Calculated properties

| Formula | Space group | Method | Result |
|---|---|---|---|
| CaLaNiZn | Amm2 | r2SCAN | La 5d PDOS per atom integrated over occupied states 2.6; centroid of the occupied La 5d PDOS (E_F = 0) -1.67 eV; La 4f PDOS per atom integrated over occupied states 0.2; centroid of the occupied La 4f PDOS (E_F = 0) -1.29 eV; Ni 3d PDOS per atom integrated over occupied states 8.9; centroid of the occupied Ni 3d PDOS (E_F = 0) -1.74 eV |
| IrPd3 | I4/mmm | r2SCAN | Ir 5d PDOS per atom integrated over occupied states 7.9; centroid of the occupied Ir 5d PDOS (E_F = 0) -2.79 eV; Pd 4d PDOS per atom integrated over occupied states 9.2; centroid of the occupied Pd 4d PDOS (E_F = 0) -3.14 eV |
| ScCoPdSn | F-43m | r2SCAN | Sn 5s PDOS per atom integrated over occupied states 1.4; centroid of the occupied Sn 5s PDOS (E_F = 0) -8.52 eV; Sn 5p PDOS per atom integrated over occupied states 3.2; centroid of the occupied Sn 5p PDOS (E_F = 0) -3.63 eV |
| NaSCN·2H2O | C2/c | r²SCAN+rVV10 | H 1s PDOS per atom integrated over occupied states 0.4; occupied H 1s band center relative to the valence band maximum -7.39 eV; S 3p PDOS per atom integrated over occupied states 4.3; occupied S 3p band center relative to the valence band maximum -1.89 eV |